Sr₂Pt₂Al₃(100) slab [C2/m], 14.6-Å-thick slab by optB88-vdW (remark: doubtful: it includes the strain energy of another functional's geometry) -> surface energy 1.11 J/m²
MnRhPtAl [F-43m], (110) surface, 8.6 Å film by GGA-PBEsol -> surface energy 1.87 J/m²